La3PbS8Sb4Se4 (101) surface in P1 by r2SCAN+rVV10 → surface energy 0.44 J/m2
Tl2SnB6O12 in R-3 by r2SCAN → volume 12.3 Å³/atom
AlInN2 in Pmc21, zirconium replacing aluminum (ZrAl) by derived from HSE06, and from a hydrogen-like model (on r2SCAN+rVV10's band mass), and from the study of a defect (r2SCAN+rVV10, against HSE06's band edges) → formation energy of ionised Zr at the conduction-band bottom 1.32 eV
AuBi2Te5 in R-3m by r2SCAN+D4 → volume 30.8 Å³/atom
AsInO6Si in P-31c by HSE06 → formation energy -1.92 eV/atom
TeSO5 in P-1 by r2SCAN+D4 → formation energy -1.25 eV/atom
As4CoMn4 in I4/m by r2SCAN → density 6.37 g/cm³, cohesive energy 3.61 eV/atom, states at Fermi level 0.21 per eV per atom
Co2Zn2B in C2/m by LDA (remark: the magnetic order is undecided) → magnetic moment 0.17 μB/atom
PbSnNb2S4 in R-3m, (0001) surface by r2SCAN+rVV10 → surface energy 0.59 J/m2
AlBBe3Ga4N12Si3 in Pc by r2SCAN → electron effective mass 0.41 m_e
Mg4NbV3F16 in Immm by r2SCAN+U → formation energy -3.32 eV/atom
MoSeTe (010) surface in Pnnm by r2SCAN+rVV10 → ionization potential 5.13 eV